{"compound": "MnCo2Ga4", "space_group": "P4/mmm", "method": "r²SCAN", "d ln M/d ln V": 2.25, "K [GPa]": 108}
{"compound": "Zr5Fe2Pt", "space_group": "I4/mcm", "method": "r²SCAN", "d ln M/d ln V": 2.32, "K [GPa]": 119}
{"compound": "Fe6GeSi", "space_group": "P4/mmm", "method": "r²SCAN", "d ln M/d ln V": 0.94, "K [GPa]": 147}
{"compound": "Ta4Nb3V", "space_group": "P4/mmm", "method": "r²SCAN", "d ln M/d ln V": 3.75, "K [GPa]": 181}
{"compound": "ZnFeP2O7", "space_group": "P-1", "method": "r2SCAN+U", "d ln M/d ln V": 0.01, "K [GPa]": 98.9}
{"compound": "ZrTi3Co4", "space_group": "P4/mmm", "method": "r²SCAN", "d ln M/d ln V": 2.19, "K [GPa]": 149}
{"compound": "Sc12Co6Al", "space_group": "Im-3", "method": "r²SCAN", "d ln M/d ln V": 4.23, "K [GPa]": 74.2}
{"compound": "MgFe2Pd8", "space_group": "C2/m", "method": "r²SCAN", "d ln M/d ln V": 0.16, "K [GPa]": 161}
{"compound": "Nb2CrPt9", "space_group": "P4/mmm", "method": "r²SCAN", "d ln M/d ln V": 0.10, "K [GPa]": 249}
{"compound": "Zr4Mn", "space_group": "I4/m", "method": "r²SCAN", "d ln M/d ln V": 1.93, "K [GPa]": 83.3}
{"compound": "SrLaNiO4", "space_group": "Cmcm", "method": "r2SCAN+U", "d ln M/d ln V": 1.35, "K [GPa]": 147}
{"compound": "Ba3Rh2HfO9", "space_group": "P-3m1", "method": "r²SCAN", "d ln M/d ln V": 0.11, "K [GPa]": 172}